First-principles data

Formula & Case & Method & Remark & Result \\
\hline
bare W(110) & reaction Mo(CO)6 → Mo(CO)5* + CO* at a full inhibitor layer of 1,2,4-triazole (bound by triazole → C2H3N3*; 2.7 per nm²), 1.48 nm² cell, gas at 10 Pa & transition-state theory on optB88-vdW//r2SCAN+rVV10 & not checked against measurements; an unconfirmed saddle; the product can fall back, so it assumes a further step that takes 1 s; with estimated vibrations & log10 of the site-normalized net reaction rate in s⁻¹ at 150 °C, with competing channels neglected 4.1; log10 of the site-normalized net reaction rate in s⁻¹ at 250 °C, with competing channels neglected 0.9; log10 of the site-normalized net reaction rate in s⁻¹ at 350 °C, with competing channels neglected -1.7 \\
amorphous Si$_{3}$N$_{4}$ film surface with NH$_{2}$ and NH site densities of 4.3 and 4.3 nm⁻², respectively & reaction N-H* + SiH3Me → N-SiH2Me* + H2 (SiH3Me = methylsilane), A = 1.16 nm², P = 10 Pa & transition-state theory on ωB97M-V//r2SCAN+rVV10 & r2SCAN+rVV10 missed its lab check on sticking probabilities; its edge-sharing tetrahedra may be unusually reactive; one patch of a glass that a learned potential made; the slab has a lower form & log10 of the site-normalized net reaction rate in s⁻¹ at 150 °C, with competing channels neglected -14.6; log10 of the site-normalized net reaction rate in s⁻¹ at 250 °C, with competing channels neglected -11.9; log10 of the site-normalized net reaction rate in s⁻¹ at 350 °C, with competing channels neglected -10.2; log10 of the site-normalized net reaction rate in s⁻¹ at 450 °C, with competing channels neglected -8.8 \\